Calculated properties

Crystal	Space group	Method	Result
GaKO8Se2	C2/m	r²SCAN	average electron effective mass 0.58 m_e
scheelite-type rubidium periodate	-	r²SCAN	bulk modulus K 23 GPa
NbSbTi	I4/mmm	r²SCAN	volume 19.6 Å3/atom
CdLi2Pb	F-43m	r²SCAN	color coordinate L* 77; CIE a* 2; b* (CIELAB color) -12; chroma in the CIE L*a*b* colour space 13